Calculated properties

* Y₈As₄P₃S [R3̄m], Sb dopant on a P site (Sb_P), 1 out of 6: r2SCAN+SOC density of states within about 0.4 eV of the Fermi level 0.164 states/eV per atom
* NiCuSn4 [P4/mmm], Al substituting for Sn, 1 in 16: SOGGA density of states within about 0.4 eV of the Fermi level 0.398 states/eV per atom
* ZrCuGa [P6̄m2], neutral Cu self-interstitial (Cuᵢ), 36 atoms/cell: r2SCAN density of states within about 0.4 eV of the Fermi level 0.396 states/eV per atom
* Ti₆Cu₅Al [P4mm]: r2SCAN+rVV10 density of states within about 0.4 eV of the Fermi level 0.519 states/eV per atom
* Mo₁₅Si₂Sb₁₀ [C2/m], two widely spaced dopants: MS-PBEl density of states within about 0.4 eV of the Fermi level 0.532 states/eV per atom
* CrMn₂Ni [Fm3̄m], Co dopant on a Ni site (Co_Ni), 1 out of 8: BEEF-vdW (remark: doubtful) density of states within about 0.4 eV of the Fermi level 1.024 states/eV per atom, spin polarisation near the Fermi level -33.46 %, net spin moment of the cell 34.36 μB, largest spin moment on one atom 2.547 μB
* MgHfZn₂ [Fm3̄m], Cu dopant on a Mg site (Cu_Mg), 1 out of 8: r2SCAN+SOC density of states within about 0.4 eV of the Fermi level 0.292 states/eV per atom
* TaW₂MoS₈ [P1], neutral vacant S site (Va_S) (site 6 of 8), 24 atoms/cell: rVV10 (remark: doubtful: the average over energy may be far from the value at the Fermi level itself, and can even change the other way) density of states within about 0.4 eV of the Fermi level 0.174 states/eV per atom
* LaPdCd [P31m]: HSEsol density of states within about 0.4 eV of the Fermi level 0.589 states/eV per atom
* Cr3MoFe2 [Amm2]: PBEsol density of states within about 0.4 eV of the Fermi level 0.895 states/eV per atom, spin polarisation near the Fermi level 6.98 %, largest spin moment on one atom 2.117 μB
* Hf₃B₂Bi [P6₃/mmc], neutral interstitial N atom (Nᵢ), 36 atoms/cell: r2SCAN density of states within about 0.4 eV of the Fermi level 0.354 states/eV per atom
* NiCu₅Al₂ [Fddd], Hg dopant on an Al site (Hg_Al), 1 out of 8: TM density of states within about 0.4 eV of the Fermi level 0.382 states/eV per atom
* Sr₂ScTiO₆ [C2/m]: WC density of states within about 0.4 eV of the Fermi level 0.615 states/eV per atom, largest spin moment on one atom 0.000 μB
* Sc₄Zn₃Al [R3̄m], neutral vacant Sc site (Va_Sc) (14-fold site), 32 atoms/cell: vdW-DF3-opt1 density of states within about 0.4 eV of the Fermi level 0.805 states/eV per atom
* ZnGa₄Al₅ [P1̄], Si dopant on a Ga site (Si_Ga) (site 2 of 2), 1 out of 20: LDA density of states within about 0.4 eV of the Fermi level 0.364 states/eV per atom
* Ti₇NbN₈ [R3̄m], H dopant on a N site (H_N) (site 2 of 4), 12.5% H doping: r2SCAN+D3(BJ) density of states within about 0.4 eV of the Fermi level 0.375 states/eV per atom
* TaMo₃Se₇Te [Cm], neutral vacant Mo site (Va_Mo) (next to 5 Se and 1 Te), 24 atoms/cell: r2SCAN density of states within about 0.4 eV of the Fermi level 0.409 states/eV per atom
* Ti₂Ag [I4/mmm], Na dopant on a Ti site (Na_Ti), 1 out of 18: vdW-DF-cx density of states within about 0.4 eV of the Fermi level 0.802 states/eV per atom
* La₄Ge₃ [I4̄3d], Si dopant on a Ge site (Si_Ge), 1 out of 12: HSE06 density of states within about 0.4 eV of the Fermi level 0.305 states/eV per atom
* Mo₂AlC [R3m]: PBEsol density of states within about 0.4 eV of the Fermi level 0.578 states/eV per atom
* SrNbO₃ [R3̄c], neutral vacant Sr site (Va_Sr), 40 atoms/cell: optB88-vdW (remark: doubtful) density of states within about 0.4 eV of the Fermi level 0.245 states/eV per atom
* A15 V₃Pd, Nb dopant on a Pd site (Nb_Pd), 1 out of 8: r2SCAN+SOC density of states within about 0.4 eV of the Fermi level 1.158 states/eV per atom
* Nb₄Mo₃Cr [P4/mmm], Zr dopant on a Nb site (Zr_Nb) (8-fold site), 1 out of 16: HSE06 density of states within about 0.4 eV of the Fermi level 0.687 states/eV per atom
* SrIrCoSi2 [I-4m2], Mn substituting for Co, 1 in 5: PBEsol density of states within about 0.4 eV of the Fermi level 0.453 states/eV per atom, spin polarisation near the Fermi level -11.98 %, net spin moment of the cell 1.117 μB, largest spin moment on one atom 1.619 μB
* CaY₂ZrP₄ [P2/m]: HISS density of states within about 0.4 eV of the Fermi level 0.073 states/eV per atom
* TiTa₂Mo₃ [P4/mmm], neutral vacant Mo site (Va_Mo) (next to 8 Ta), 24 atoms/cell: mBEEF density of states within about 0.4 eV of the Fermi level 1.148 states/eV per atom
* NbAu₂ [P6/mmm], Sc dopant on a Nb site (Sc_Nb), 1 out of 9: PBEsol density of states within about 0.4 eV of the Fermi level 0.330 states/eV per atom
* Nb₂W₃Si₃C₈ [P3m1], Ga dopant on a Si site (Ga_Si) (site 1 of 3), 8.33% Ga doping: MS-B86bl density of states within about 0.4 eV of the Fermi level 0.428 states/eV per atom
* Y₂Si₃ [C2/m]: vdW-DF-cx density of states within about 0.4 eV of the Fermi level 0.306 states/eV per atom
* CoRh₃Cu₄Al₈ [Imm2]: PBEsol density of states within about 0.4 eV of the Fermi level 0.130 states/eV per atom, energy of mixing from RhCuAl2 and CoCuAl2 in the Cmme structure 4.094 meV/atom
* PdCu₄Sb [F4̄3m], neutral Pd-on-Sb antisite (Pd_Sb), 24 atoms/cell: PBEsol density of states within about 0.4 eV of the Fermi level 0.418 states/eV per atom
* Heusler TiCu₂Al, Ga dopant on a Ti site (Ga_Ti), 25% Ga doping: r2SCAN-L density of states within about 0.4 eV of the Fermi level 0.433 states/eV per atom